Simulation summary

According to DFT (r2SCAN), MgSi<sub>2</sub>O<sub>5</sub> (No. 2) has a formation energy of -3.0 eV/atom. According to DFT (r2SCAN), the (10-13) surface of wurtzite AlAs (No. 186) has a surface energy of 1.0 J/m2. According to Boltzmann equation in PET-MAD, on a structure that the potential relaxed and DFT didn't, NaGaSi<sub>7</sub>P<sub>2</sub> (No. 11) (temperature: 300) has a mean lattice thermal conductivity at 300 K by the Boltzmann equation in a learned potential of 8.04 W/(m K), a lattice thermal conductivity in its best direction at 300 K by the Boltzmann equation in a learned potential of 12.56 W/(m K), a lattice thermal conductivity in its worst direction at 300 K by the Boltzmann equation in a learned potential of 2.26 W/(m K), a ratio of the best direction's lattice thermal conductivity to the worst's at 300 K by the Boltzmann equation in a learned potential of 5.55, a mean lattice thermal conductivity with one isotope of each element at 300 K by the Boltzmann equation in a learned potential of 8.23 W/(m K) and a mean width of the phonons, as a share of their frequency, at 300 K by the Boltzmann equation in a learned potential of 0.85 %. At the DFT (r2SCAN) level, the (100) surface of KNa<sub>2</sub>Pb<sub>3</sub>Mg<sub>3</sub>In<sub>3</sub>Se<sub>12</sub> (No. 23) shows a surface energy of 0.2 J/m2. According to full matrix elements in PBEsol, on HSE06's bands, ScTeBr (No. 59) (carriers: electrons) has an electron mobility from full matrix elements of 14 cm²/(V s). At the DFT (r2SCAN) level, LuS<sub>2</sub> (No. 129) shows a least plasma energy over polarisations of 0.18 eV, a ratio of the second-greatest to the greatest of the three principal plasma energies of 1, a share of sunlight that a flat surface absorbs of 44 %, a transmittance of daylight through a film 10 nm thick of 86 %, a plasmonic quality −ε1/ε2 at 633 nm of 0.67 and a reflectance at 633 nm of 62 %. According to rev-vdW-DF2, WSiP3 (R3m) has a theoretical band gap of 0.0 eV. At the r²SCAN+rVV10 level, ScNi (Pm-3m) shows a net magnetic moment of 0.0 μB/atom.